Simulation summary

At the TM level, Ce1 In1 Pt1 in #189 shows an electronic density of states near the Fermi level (within about 0.2 eV) of 2.051 states/eV per atom.
At the LDA level, Ge(Si) (q = 0) (site 8 of 8) in C1 Ge1 Si2 in #8 (48-atom cell) shows an electronic density of states near the Fermi level (within about 0.4 eV) of 0.165 states/eV per atom.
At the HSE12 level, NaLiV2Se3S in C2/m shows a theoretical VBM–CBM gap of 0.65 eV.
According to GGA-PBEsol, a neutral In vacancy (site 4 of 4) in In2GaP2As in Cm (36-atom cell) has a theoretical width of the largest electronic gap close to EF of 0.273 eV and a theoretical energy gap between occupied and unoccupied states of 0.000 eV.